a (1 1 0)-oriented FeSi-type cobalt monosilicide surface (NSP calculation) was studied in r2SCAN+rVV10, where its surface energy σ equals 2.48 J/m².